DFT results

At the PBE level, Ar2NaSbF6 [Fm-3m] shows a theoretical density of 2.99 g/cm^3, a formation energy with respect to competing phases of 61 meV/atom and an E_coh of 3.01 eV per atom. According to r2SCAN, rock-salt MnSe has an E_form of -0.90 eV per atom. Experimentally, MnSe (Fm-3m) has a formation enthalpy of -172 kJ/mol. At the r2SCAN level, Li₄AgCl₅ [#82] shows a magnetic moment per atom of 0.00 μB/atom. According to r²SCAN+rVV10, γ-CsPbCl₃ has a theoretical density of 4.29 g/cm^3, a formation energy with respect to competing phases of 10 meV/atom and an E_coh of 3.39 eV per atom. In experiments on CsPbCl3 (Pnma), the density is 4.24 g/cm³ (orthorhombic, 298 K).